Computed values

1. Li2CrO3 (space group P-1): r²SCAN+U cell volume per atom 9.7 Å³ per atom
2. CsBiGeS4 (space group P21): r²SCAN+rVV10 magnetic moment per atom 0.00 Bohr magnetons per atom